Simulation summary

Calculations on interstitial He at the coherent twin boundary on (111) in Al [Fm-3m] (relative to its lowest site in the bulk) with RPBE on rescaled r²SCAN geometries (VASP) (remark: not checked against measurements) yield an E_site at d = 0.0 Å from the fault center (next to 3 Al) of -0.210 eV.
With DFT (PBEsol), we obtain for the solute Sn on the (111) surface of Co [Fm-3m] (unreconstructed, with the B step (close-packed, with a triangular microfacet), on the vicinal (332) surface with terraces 11.3 Å wide, one Sn per 7.3 Å of step, relative to Sn in place of a top-layer Co atom in the terrace's middle) (remark: not checked against measurements) a relative energy of the solute on a step-edge Co lattice site of -0.39 eV, a relative energy of the solute on a first-layer Co lattice site at the base of the step of 1.45 eV, a relative energy of the step-bound adatom configuration (additional Co atom taken at the bulk energy per atom) of -0.04 eV and an E_site (solute adatom on the terrace, μ_Co = E_bulk per atom) of 0.60 eV.
Calculations on Sn substituting for Ag at the (111) coherent twin boundary in Ag [Fm-3m] (referenced to the corresponding site in the bulk crystal) with PBEsol on rescaled r²SCAN geometries (VASP) (remark: not checked against measurements) yield an E_seg (hexagonal stacking, 0.0 Å from the fault midplane) of -0.037 eV and an E_site at d = 2.4 Å from the fault center (cubic layer) of -0.020 eV.
Calculations on Al_Sc at the (111) APB in Al3Sc [Pm-3m] (with a 1/2[1-10] translation across the fault, measured from the value at its bulk site) with r²SCAN (VASP) (remark: not checked against measurements; the reference site may not be converged) yield a site energy ΔE with a coordination shell of 11 Al and 1 Sc, 1.2 Å from the central plane of the planar defect of -0.821 eV, an E_site at d = 3.5 Å from the fault center (next to 12 Al) of -0.166 eV, an E_site at d = 5.9 Å from the fault center (next to 12 Al) of -0.034 eV and an E_site at d = 8.3 Å from the fault center (next to 12 Al) of -0.049 eV.
With PBEsol on rescaled r²SCAN geometries (VASP), we obtain for C-site Zr at the (111) ISF in C [Fd-3m] (q = 0, with respect to the same defect in the bulk) (remark: not checked against measurements; a lower structure may be missing) an E_seg (hexagonal stacking, 0.3 Å from the fault midplane) of -0.779 eV and an E_seg (hexagonal stacking, 1.8 Å from the fault midplane) of 0.123 eV.
With DFT (PBEsol), we obtain for the Ge solute atom at the (110) surface of Mo [Im-3m] (unreconstructed vicinal (5 4 -1) surface, steps along [1-11], terrace width 11.5 Å, one Ge per 8.1 Å of step length, relative to Ge substituting for a surface-layer Mo atom at the terrace center) (remark: not checked against measurements) a relative energy of the solute on a step-edge Mo lattice site of -0.31 eV, a relative energy of the solute on a first-layer Mo lattice site at the base of the step of 1.01 eV, a relative energy of the step-bound adatom configuration (additional Mo atom taken at the bulk energy per atom) of -0.05 eV and an E_site (solute adatom on the terrace, μ_Mo = E_bulk per atom) of 0.69 eV.
With DFT (PBEsol), we obtain for the Mg solute atom at the (111) surface of Cu [Fm-3m] ((332) vicinal, no reconstruction, step B (close-packed, triangular microfacet), 11.7 Å terraces, 1 Mg/7.6 Å of step, vs. first-layer Mg_Cu at mid-terrace) (remark: not checked against measurements) a relative energy of the solute on a step-edge Cu lattice site of -0.23 eV, a relative energy of the solute on a first-layer Cu lattice site at the base of the step of 0.47 eV, a relative energy of the step-bound adatom configuration (additional Cu atom taken at the bulk energy per atom) of -0.08 eV and an E_site (solute adatom on the terrace, μ_Cu = E_bulk per atom) of 0.42 eV.
Calculations on interstitial Cu at the (110) antiphase boundary in GaP [F-43m] (boundary laterally shifted from the ideal geometry, q = +1, referenced to the defect's lowest-energy bulk site) with HSE06 on r²SCAN geometries (VASP) (remark: not checked against measurements) yield a site energy ΔE with a coordination shell of 3 P and 3 Ga, 1.6 Å from the central plane of the planar defect of 0.037 eV.